DFT results

Calculations on antipolar orthorhombic (Pbca) ZrO2 with Si on 3.12% of the cation sites and Sn on 3.12% of the cation sites (stress-free, one quasi-random Zr30SiSnO64 cell) with HSE06 on r2SCAN+rVV10 geometries (remark: not checked against measurements) yield a total energy relative to the ferroelectric orthorhombic phase (Pca21) of 13.4 meV per formula unit.
With HSE06 on r2SCAN+rVV10 geometries, we obtain for monoclinic (P21/c) Hf0.25Zr0.75O2 with La on 12.5% of the cation sites and compensating vacancies on 3.12% of the O sites (stress-free, one quasi-random Zr21Hf7La4O62 cell) (remark: not checked against measurements; the polar phase is strongly distorted) a total energy relative to the ferroelectric orthorhombic phase (Pca21) of -22.0 meV per formula unit.
Calculations on monoclinic (P21/c) HfO2 with Ca on 3.12% of the cation sites and Nb on 6.25% of the cation sites (stress-free, one quasi-random Hf29Nb2CaO64 cell) with DFT-LDA (remark: not checked against measurements) yield a total energy relative to the ferroelectric orthorhombic phase (Pca21) of -46.3 meV per formula unit.
With r2SCAN+rVV10, we obtain for Sc+W co-substituted Hf0.5Zr0.5O2 with the tetragonal P42/nmc structure (cation-site fractions: 6.25% Sc, 3.12% W) (no applied stress, one SQS realization with cell contents Zr15Hf14Sc2WO64) (remark: this method missed its lab check) a total energy relative to the ferroelectric orthorhombic phase (Pca21) of 44.7 meV per formula unit.
Calculations on antipolar o-HfO2 (Pbca) with 6.25% of cation sites occupied by Sc and 3.12% by W (no applied stress, one SQS realization with cell contents Hf29Sc2WO64) with r2SCAN meta-GGA (remark: not checked against measurements) yield a total energy relative to the ferroelectric orthorhombic phase (Pca21) of -13.4 meV per formula unit.
Calculations on vacancy-compensated Ho-doped ZrO2 in the antipolar Pbca structure, 18.8% Ho on cation sites, 4.69% V_O on O sites (no applied stress, one SQS realization with cell contents Zr26Ho6O61) with HSE06 on r2SCAN+rVV10 geometries (remark: not checked against measurements; the polar phase is strongly distorted; a more distorted form of the stress-free polar phase is lower; the antipolar phase is strongly distorted; a more distorted form of the stress-free antipolar phase is lower) yield a total energy relative to the ferroelectric orthorhombic phase (Pca21) of -8.0 meV per formula unit.
Calculations on La,F-codoped monoclinic Hf0.5Zr0.5O2 (P21/c) with La on 3.12% of cation sites and F on 1.56% of anion sites (no applied stress, one SQS realization with cell contents Zr16Hf15LaO63F) with r2SCAN+rVV10 (remark: not checked against measurements) yield a total energy relative to the ferroelectric orthorhombic phase (Pca21) of -31.0 meV per formula unit.
With r2SCAN+rVV10, we obtain for carbon-doped HfO2, monoclinic P21/c polymorph, 3.12% anion-site substitution, 3.12% of O sites vacant as compensation (relaxed lattice, Hf32C2O60 simulation cell) (remark: not checked against measurements) a total energy relative to the ferroelectric orthorhombic phase (Pca21) of -67.6 meV per formula unit.
With r2SCAN+rVV10, we obtain for monoclinic P21/c Hf0.5Zr0.5O2 co-doped with Ba (3.12%) and W (3.12%) on the cation sublattice (no applied stress, one SQS realization with cell contents Hf15Zr15BaWO64) (remark: not checked against measurements) a total energy relative to the ferroelectric orthorhombic phase (Pca21) of -26.9 meV per formula unit.
Calculations on monoclinic (P21/c) Hf0.5Zr0.5O2 with La on 12.5% of the cation sites and Mo on 6.25% of the cation sites (stress-free, one quasi-random Hf13Zr13La4Mo2O64 cell) with HSE06 on r2SCAN+rVV10 geometries (remark: not checked against measurements; the monoclinic phase is strongly distorted) yield a total energy relative to the ferroelectric orthorhombic phase (Pca21) of -46.3 meV per formula unit.
Calculations on the nonpolar orthorhombic Pbcn polymorph of Hf0.5Zr0.5O2 in which Y occupies 3.12% of the metal positions and F occupies 1.56% of the anion positions (no applied stress, one SQS realization with cell contents Zr16Hf15YO63F) with DFT (PBEsol) (remark: not checked against measurements) yield a total energy relative to the ferroelectric orthorhombic phase (Pca21) of 90.1 meV per formula unit.
Calculations on Gd-doped orthorhombic Pbcn Hf0.75Zr0.25O2 with 6.25% of cation sites doped and charge-compensating O vacancies on 1.56% of O sites (no applied stress, one SQS realization with cell contents Hf23Zr7Gd2O63) with DFT (PBEsol) (remark: not checked against measurements) yield a total energy relative to the ferroelectric orthorhombic phase (Pca21) of 102.4 meV per formula unit.
With DFT (PBEsol), we obtain for antipolar o-ZrO2 (Pbca) with 3.12% of cation sites occupied by Ca and 3.12% by W (no applied stress, one SQS realization with cell contents Zr30CaWO64) (remark: not checked against measurements) a total energy relative to the ferroelectric orthorhombic phase (Pca21) of -12.2 meV per formula unit.
Calculations on Sc+V co-substituted HfO2 with the tetragonal P42/nmc structure (cation-site fractions: 9.38% Sc, 9.38% V) (no applied stress, one SQS realization with cell contents Hf26Sc3V3O64) with DFT (PBEsol) (remark: the same calculation in r2SCAN+rVV10 missed its lab check; the tetragonal cell is distorted, and is tetragonal only on average) yield a total energy relative to the ferroelectric orthorhombic phase (Pca21) of -1.1 meV per formula unit.
Calculations on vacancy-compensated Ba-doped Hf0.75Zr0.25O2 in the antipolar Pbca structure, 3.12% Ba on cation sites, 1.56% V_O on O sites (no applied stress, one SQS realization with cell contents Hf23Zr8BaO63) with r2SCAN meta-GGA (remark: not checked against measurements) yield a total energy relative to the ferroelectric orthorhombic phase (Pca21) of -17.5 meV per formula unit.
Calculations on antipolar orthorhombic (Pbca) ZrO2 with Al on 12.5% of the cation sites and compensating vacancies on 3.12% of the O sites, with the dopants filling adjacent cation planes in turn, normal to the polar phase's a axis (relaxed lattice, Zr28Al4O62 simulation cell) with DFT (PBEsol) (remark: not checked against measurements; the polar phase is strongly distorted) yield a total energy relative to the ferroelectric orthorhombic phase (Pca21) of 9.7 meV per formula unit.
Calculations on t-phase ZrO2 (P42/nmc) doped with 6.25% Y (cation-site basis) and 3.12% H (anion-site basis) (no applied stress, one SQS realization with cell contents Zr30Y2O62H2) with DFT-LDA (remark: the same calculation in r2SCAN+rVV10 missed its lab check) yield a total energy relative to the ferroelectric orthorhombic phase (Pca21) of -0.6 meV per formula unit.
Calculations on monoclinic (P21/c) HfO2 with Ag on 6.25% of the cation sites and compensating vacancies on 4.69% of the O sites (stress-free, one quasi-random Hf30Ag2O61 cell) with r2SCAN+rVV10 (remark: not checked against measurements) yield a total energy relative to the ferroelectric orthorhombic phase (Pca21) of -37.4 meV per formula unit.
Calculations on the antipolar Pbca phase of Hf0.5Zr0.5O2 with 3.12% of the cations replaced by La, another 3.12% by Gd and 1.56% of the O atoms removed for charge compensation (no applied stress, one SQS realization with cell contents Hf15Zr15LaGdO63) with r2SCAN+rVV10 (remark: not checked against measurements) yield a total energy relative to the ferroelectric orthorhombic phase (Pca21) of -14.6 meV per formula unit.